Simulation summary

BiMnO4 (space group P2/c, no. 13)
functional: r2SCAN+U
average Bi Bader charge: 2.33 e
average Mn Bader charge: 2.02 e
average O Bader charge: -1.09 e

VRh6Ir2 (space group C2/m, no. 12)
functional: r²SCAN
imaginary dielectric function ε2 (interband only) at 0.5 eV: 197
imaginary dielectric function ε2 (interband only) at 0.75 eV: 133
imaginary dielectric function ε2 (interband only) at 1 eV: 86
imaginary dielectric function ε2 (interband only) at 1.25 eV: 71
imaginary dielectric function ε2 (interband only) at 1.5 eV: 62
imaginary dielectric function ε2 (interband only) at 2 eV: 40

BaRuZn2Ge (space group P4/mmm, no. 123)
functional: r²SCAN
G-modulus: 37.6 GPa
E: 97.3 GPa
Poisson's ratio (μ): 0.29
density: 6.46 g/cm3
bulk modulus B: 77.8 GPa
Ranganathan–Ostoja-Starzewski anisotropy index: 4.6

TaNi2Ir (space group Cmcm, no. 63)
functional: r²SCAN
L*: 82
redness (a*): 1
CIELAB b*: -1
C*ab: 1

α-InCl
functional: r2SCAN+rVV10
formation energy from the elements: -1.0 eV/atom
experiment: formation enthalpy = -44.5 kcal/mol (298 K)

Rb3Ce2BiTe6 (space group C2/m, no. 12)
functional: r2SCAN+rVV10
formation energy from the elements: -1.3 eV/atom

V2FeRu3 (space group P4/mmm)
functional: r²SCAN
theoretical electronic band gap: 0.0 eV

MnAsF2 (space group Pm, no. 6)
functional: r2SCAN+U+rVV10
formation energy from the elements: -2.0 eV/atom